Calculated properties

Q: What does r2SCAN give for orthorhombic Sc₃CoPd intermetallic (Fmmm)?
A: The size of the Pd NMR quadrupolar coupling CQ is 150 MHz and the highest Pd NQR frequency is 43.8 MHz.

Task: estimate the r2SCAN result for orthorhombic scandium rhodium boride (Sc₂Rh₅B₄) (Fmmm).
Answer: size of the B NMR quadrupolar coupling CQ 0.910 MHz and highest B NQR frequency 0.511 MHz

Task: estimate the r2SCAN+rVV10 result for orthorhombic cesium potassium selenide (CsKSe) (Pnma).
Answer: size of the K NMR quadrupolar coupling CQ 1.03 MHz, highest K NQR frequency 0.537 MHz, EFG Vzz (Se) 0.78 ×10²¹ V/m² and Se-site field-gradient asymmetry parameter 0.34

Task: estimate the r2SCAN+U result for orthorhombic strontium nickel fluoride (SrNiF₄) (Cmcm).
Answer: size of the Ni NMR quadrupolar coupling CQ 12.4 MHz and highest Ni NQR frequency 6.19 MHz

Task: estimate the r2SCAN result for rhombohedral strontium thorium plutonium nitride (Sr₃Th₃PuN₈) (R3̄m).
Answer: size of the Th NMR quadrupolar coupling CQ 4205 MHz and highest Th NQR frequency 1216 MHz

Q: What does r2SCAN give for monoclinic ScPd₈Ga₂ intermetallic (C2/m)?
A: The size of the Ga NMR quadrupolar coupling CQ is 15.1 MHz and the highest Ga NQR frequency is 8.46 MHz.

Task: estimate the r2SCAN+rVV10 result for monoclinic rubidium lanthanum bismuth telluride (Rb₃LaBi₂Te₆) (C2/m).
Answer: size of the Bi NMR quadrupolar coupling CQ 36.3 MHz and highest Bi NQR frequency 6.06 MHz

Task: estimate the r2SCAN+rVV10 result for monoclinic C₆H₈ClNO (P2₁/c).
Answer: size of the N NMR quadrupolar coupling CQ 1.05 MHz, highest N NQR frequency 0.837 MHz, EFG Vzz (Cl) 2.38 ×10²¹ V/m², Cl-site field-gradient asymmetry parameter 0.64, size of the Cl NMR quadrupolar coupling CQ 4.71 MHz and highest Cl NQR frequency 2.51 MHz

Task: estimate the r2SCAN+rVV10 result for monoclinic K₂Mn₂C₁₂O₁₂·2H₂O (P2₁/c).
Answer: size of the Mn NMR quadrupolar coupling CQ 32.3 MHz and highest Mn NQR frequency 9.30 MHz

Task: estimate the r2SCAN result for BaCa2Zn2Sn2 (R-3m).
Answer: size of the Ca NMR quadrupolar coupling CQ 0.735 MHz, highest Ca NQR frequency 0.157 MHz, EFG Vzz (Zn) 0.39 ×10²¹ V/m², Zn-site field-gradient asymmetry parameter 0.00, size of the Zn NMR quadrupolar coupling CQ 1.15 MHz and highest Zn NQR frequency 0.344 MHz

Task: estimate the r2SCAN+U result for Li4CuV5O15Cl (P4).
Answer: size of the Cu NMR quadrupolar coupling CQ 115 MHz, highest Cu NQR frequency 57.5 MHz, EFG Vzz (Cl) 6.03 ×10²¹ V/m², Cl-site field-gradient asymmetry parameter 0.00, size of the Cl NMR quadrupolar coupling CQ 11.9 MHz and highest Cl NQR frequency 5.96 MHz

Q: What does r2SCAN give for NaGd(SO4)2·H2O (P3221)?
A: The size of the Gd NMR quadrupolar coupling CQ is 160 MHz, the highest Gd NQR frequency is 87.5 MHz, the EFG Vzz (H) is 4.17 ×10²¹ V/m², the H-site field-gradient asymmetry parameter is 0.12, the size of the H NMR quadrupolar coupling CQ is 0.288 MHz and the highest H NQR frequency is 0.225 MHz.